SnGe3Se2S2 in Pm, +3% biaxial strain in the (001) plane, other dimensions held
functional: rev-vdW-DF2
theoretical bandgap energy: 1.02 eV

AgCdPO₄ in Cmcm, orthorhombic, (001)-plane biaxial strain: -0.5%
functional: PBE
V/N: 12.9 A^3/atom

MnCsF₃ in Pm3̄m, cubic, constrained to the CsTiF₃ lattice
functional: r2SCAN
magnetic moment per atom: 1.00 μB/atom

SnMgS₂ in P4mm, tetragonal
functional: optB86b-vdW
theoretical min. direct gap: 1.240 eV

Ge₃Si₃N₈ in Imm2, orthorhombic, +1.5% uniaxial strain parallel to [100]
functional: PBE
theoretical bandgap energy: 2.03 eV

TiSi₂O₆ in C2, monoclinic, (001)-plane biaxial strain: -1%
functional: PBE
remark: doubtful
CBM effective mass: 5.85 mₑ

AlInN₂ in P3m1, trigonal, +4.5% biaxial strain parallel to (0001), zero out-of-plane strain
functional: PET-OMat-S (machine-learned potential)
E_strain: 52.02 meV atom⁻¹
average in-plane stress (tensile positive): 12.69 GPa

CrMoB₄ in P6/mmm, hexagonal, +1.5% uniaxial strain parallel to [11̄00]
functional: PBE
theoretical bandgap energy: 0.00 eV

Ti2AlGaO6 in R3, +1.5% biaxial strain in the (0001) plane
functional: PBEsol
V/N: 10.0 A^3/atom

Ge2Si5C5 in Cm
functional: r2SCAN
N(E) within ~0.4 eV of EF: 0.262 states/eV per atom

Ni₆Pt₂GeSi₇ in Pm, monoclinic, (001)-plane biaxial strain: -2%
functional: PBE
longest Ge–X distance (X = first-shell neighbor): 2.792 angstrom
εzz (z normal to the (001) plane): 2.147 %

CsCl-type RuTi, at a pressure of 6 GPa
functional: LDA
N(E) within ~0.2 eV of EF: 0.259 states/eV per atom
average vF: 7.702 10⁵ m/s